Simulation summary

Crystal, Symmetry, System, Functional, Remark, Result
CdGeK2Se4, I-42m, "(001) surface, thickness t = 16.9 Å", r2SCAN+D3(BJ)-ATM, -, electron affinity 5.41 eV
Ag6AuZn2, C2/m, -, PBEsol, -, bulk modulus 120 GPa
Pt3Rh2, I4/mmm, "(110) surface, thickness t = 7.7 Å", HSE06, -, density of states within about 0.2 eV of the Fermi level 0.971 states/eV per atom
Al2NpPd5, I4/mmm, -, PBEsol, not the ground state, lattice constant a 4.111 Å; lattice constant c 14.80 Å
InAlS2, C2/m, "(110) surface, 5.1 Å film", LDA, -, electron affinity 3.07 eV
Ag13Al2Ga11O26, P-1, distant pair, HSE06, -, theoretical widest gap near the Fermi level 2.164 eV; theoretical gap between filled and empty levels 2.164 eV; interaction energy of the pair (negative for attraction) -0.006 eV
Au2Ga2LaZn, P-3m1, "(11-20) surface, thickness t = 4.4 Å", r2SCAN, -, mean distance to the nearest neighbour 2.753 Å; distance between the film's outermost nuclei 2.626 Å; shortest distance between two atoms 2.652 Å
GeTaV, Pnma, -, r2SCAN, -, lattice constant a 6.590 Å; lattice constant b 3.444 Å; lattice constant c 8.001 Å